According to DFT (r2SCAN), Cu substituting for Si at the (011) twin boundary in MnP-type NiSi (one solute atom per 0.66 nm²) (remark: not checked against measurements) has a segregation energy from a substitutional site in bulk NiSi (negative if bound) (most stable site) of 0.10 eV.